Computed values

## rhombohedral Li4MgHg2Ge(11-20) surface (R3m), 9.1-Å-thick slab
r2SCAN+SOC results
work function: 3.60 eV

## monoclinic MgHgZn4O6 (Cm)
SevenNet-l3i5 (machine-learned potential) results
formation energy: -1.39 eV per atom

## α-PbO2-type SnO2(001) surface (Pbcn), 7.9-Å-thick slab
HSE06@PBE results
ionization potential: 8.62 eV
experiment: SnO2 (P42/mnm): ionisation energy 8.6 eV

## Cu(111) surface, 16.8-Å-thick slab
PW91 results
work function: 4.77 eV
experiment: work function 4.94 eV (fcc, single crystal, (111) face, photoemission)

## MgHfTiO5 (C2/m), (001) surface, 10.1 Å film
r²SCAN results
calculated band gap: 2.19 eV

## trigonal ordered AlTe0.25Se0.25S0.5 (P3m1), Si incorporated on the Al sublattice (site 3 of 4), 1/16 substitution
PBE+D3(BJ) results
remark: doubtful
net spin moment of the cell: 0.123 μB
largest spin moment on one atom: 0.015 μB

## HfPtGe2 (Pmn21)
r²SCAN results
density of states within about 0.2 eV of the Fermi level: 0.343 states/eV per atom

## LiTiO2, (001) film, ~8 Å thick, outermost Ti replaced by Fe
GGA-PBEsol results
mean distance to the nearest neighbour: 1.994 Å
height between the outermost atoms: 6.765 Å
distance from a replaced site to the nearest atom of the rest of the film: 2.014 Å

## trigonal Ge2SiC(11-20) surface (P3m1), 5.3-Å-thick slab
PET-OMat-S (machine-learned potential) results
surface energy: 0.69 J/m²

## monoclinic ordered Ga0.75In0.25P (Cm)
HSE06@PBE results
calculated band gap: 1.65 eV

## Rb2KF3 (C2/c)
GGA-PBEsol results
mean distance from K to its 6 nearest neighbours: 2.709 Å
mean distance from Rb to its 6 nearest neighbours: 2.783 Å

## trigonal TaWMo2N4 (P3m1)
MS2 results
density of states within about 0.4 eV of the Fermi level: 0.336 states/eV per atom

## 3R-WS2, sheet, thickness 1 layer
r2SCAN+rVV10 results
remark: doubtful: it includes the strain energy of another functional's geometry
formation energy: -0.91 eV per atom

## rhombohedral ordered Cs0.5K0.5Br(11-20) surface (R-3m), 9.9-Å-thick slab
GGA-PBEsol results
remark: doubtful: it includes the strain energy of another functional's geometry
surface energy: 0.19 J/m²

## orthorhombic CaI2(001) surface (Pnnm), 6.8-Å-thick slab
GGA-PBEsol results
electron affinity: 2.40 eV

## RhNiAl2 (P4/mmm), (110) surface, 6.3 Å film
LDA results
remark: doubtful: it includes the strain energy of another functional's geometry
surface energy: 2.01 J/m²

## rhombohedral NiS (R-3m), Cu incorporated on the Ni sublattice, 1/14 substitution
PW91 results
remark: doubtful: it includes the strain energy of another functional's geometry
substitution energy: 0.15 eV

## rhombohedral MnZrO3 (R3c), Fe incorporated on the Mn sublattice, 1/8 substitution
GGA-PBE results
calculated widest gap near the Fermi level: 0.831 eV
calculated gap between filled and empty levels: 0.354 eV

## orthorhombic ordered CuIn0.5Al0.5O2 (Pnnm), neutral In-site vacancy, 32-atom simulation cell
r²SCAN results
net spin moment of the cell: 3 μB
largest spin moment on one atom: 0.304 μB

## monoclinic CoNiSi2 (P21)
GGA-PBE results
volume: 11.1 Å³ per atom

## Ga3AlSb4 (Cm)
GGA-PBE results
elastic Debye temperature: 253.1 K

## monoclinic ordered In0.5Ga0.5Sb (Cm)
revPBE results
remark: doubtful: it includes the strain energy of another functional's geometry
formation energy: -0.12 eV per atom

## AlIn3N4 (P-43m)
GGA-PBEsol results
calculated band gap: 0.49 eV

## CdZnTe2 (Pmn21), (100) surface, 6.8 Å film
BLYP+D3(BJ) results
remark: doubtful: it includes the strain energy of another functional's geometry
surface energy: 0.53 J/m²

## cubic ordered LiZnAs0.75P0.25 (P-43m)
GGA-PBEsol results
calculated band gap: 0.89 eV

## CrBr3, sheet
r²SCAN results
calculated band gap: 2.29 eV

## monoclinic ordered Si0.5Ge2.5N4 (Pm), C incorporated on the N sublattice (site 1 of 8), 1/16 substitution
LDA results
remark: doubtful: it includes the strain energy of another functional's geometry
substitution energy: 3.86 eV

## cubic Cr3Si (Pm-3n), neutral Si antisite on the Cr site, 32-atom simulation cell
GGA-PBE results
density of states within about 0.4 eV of the Fermi level: 0.724 states/eV per atom

## Sb2Te2Se, sheet
GGA-PBEsol results
remark: doubtful: the cell and its end members may not have kept one structure
energy of mixing from Sb2Se3 and Sb2Te3 as such sheets: -7.692 meV/atom

## Bi3SbTe6, sheet
GGA-PBE results
ionization potential: 5.27 eV

## 3R-MoS2 (R3m), sheet, 2 layers
PBE+D3(BJ) results
calculated smallest direct gap: 1.683 eV

## monoclinic HfSnGeSiO8 (C2)
LDA results
remark: doubtful: it includes the strain energy of another functional's geometry
energy of mixing from Sn2GeSiO8 and Hf2GeSiO8 in the C2 structure: 19.75 meV/atom